First-principles data

CH3 adlayer on the Al-terminated NiAl (100) facet, supercell area of 1.0 nm² by optB88-vdW//rev-vdW-DF2 (remark: not checked against measurements; a forced packing, past saturation) → integral adsorption energy per adsorbate at 12.1 nm⁻² (negative if bound) -1.84 eV
surface-bound MoO2 on the (111) facet of molybdenum, supercell area of 1.2 nm² by RPBE//rev-vdW-DF2 (remark: not checked against measurements) → integral adsorption energy per adsorbate at 8.3 nm⁻² (negative if bound) -4.79 eV, integral adsorption energy per adsorbate at 10.0 nm⁻² (negative if bound) -4.53 eV, integral adsorption energy per adsorbate at 10.8 nm⁻² (negative if bound) -4.37 eV, integral adsorption energy per adsorbate at 11.6 nm⁻² (negative if bound) -4.13 eV
cyclohexa-1,3-diene on the Ir(100) surface, 1.19 nm² cell, chd: 1,3-cyclohexadiene by r2SCAN+rVV10//rev-vdW-DF2 (remark: not checked against measurements; at best metastable in rev-vdW-DF2; a forced packing, past saturation) → integral adsorption energy per adsorbate at 4.2 nm⁻² (negative if bound) -1.60 eV, integral adsorption energy per adsorbate at 5.0 nm⁻² (negative if bound) -0.85 eV
surface-bound NO on the (100) facet of rhodium, supercell area of 1.16 nm² by r2SCAN+rVV10//rev-vdW-DF2 (remark: a forced packing, past saturation) → integral adsorption energy per adsorbate at 14.6 nm⁻² (negative if bound) -2.16 eV